Calculated properties

HSE predicts that ZnCd3Se4O12 in P-1 (remark: doubtful: it includes the strain energy of another functional's geometry) has an energy of mixing from CdSeO3 and ZnSeO3 in the Pnma structure of 4.737 meV/atom.

r²SCAN predicts that ZnCdSe2O6 in P21/c (remark: doubtful: it includes the strain energy of another functional's geometry) has an energy of mixing from CdSeO3 and ZnSeO3 in the Pnma structure of 1.408 meV/atom.